Calculated properties

Formula & Case & Functional & Remark & Result \\
\hline
clean Co(0001) & S atom (bonded to 3 Co of the surface) of reacted SOCl2 (split into S (on Co), O (on Co) and 2 × Cl (on Co)), coverage 1.19 per nm² & r2SCAN on r2SCAN+rVV10 geometries & other products may be lower & ground-state Bader charge of S -0.59 e; S Bader charge (core-hole state, incl. hole charge) -0.52 e; ground-state spin moment on the sulfur atom 0.11 Bohr magnetons; S atomic spin moment (core-hole state) 0.07 Bohr magnetons; Bader electrons gained by the adsorbate upon core-hole creation (overestimates the charge transfer) 0.95 \\
H interstitial near where HfO$_{2}$ meets the (110) face of GaAs & 6.2 Å into the GaAs from interface 2, the lower (110) face of GaAs against HfO2, bonded to 1 As + 1 Ga at charge +1, bonded to 1 Ga at charge -1 & HSE06 & one site in one model; its depth differs with its charge; this method missed its lab check & spacing of the (q/q−1) and (q+1/q) charge transition levels, U_eff = ε(q/q−1) − ε(q+1/q), at q = 0 -0.92 eV \\
reaction AlH3(N(CH3)3)* → AlH3* + N(CH3)3* on Ir(111) precovered with 1.9 hfac per nm² & 1.61 nm² cell, hfac: hexafluoroacetylacetonate & harmonic transition-state theory on optB88-vdW//rev-vdW-DF2 & the same calculation in rev-vdW-DF2 missed its lab check on clean surfaces' barriers; it may split as it lands; the barrier may be too high, as the path starts above the reactants' lowest state; only an estimate, as no saddle converged; may be too fast, as any rise to the separated fragments isn't counted; further bonds break past the saddle & base-10 logarithm of the forward reaction rate constant in s⁻¹ at 200 °C -11.4; base-10 logarithm of the forward reaction rate constant in s⁻¹ at 300 °C -7.1; base-10 logarithm of the forward reaction rate constant in s⁻¹ at 400 °C -4.1 \\
ZnEt2 adsorbed on bare 4H-SiC(11-20) & coverage 0.93 per nm², intact & r2SCAN+rVV10 & at best metastable, as a reacted form is lower in r2SCAN+rVV10 & net charge of the adsorbed species by Bader partitioning -0.25 e; adsorption-induced vacuum level shift -1.16 eV \\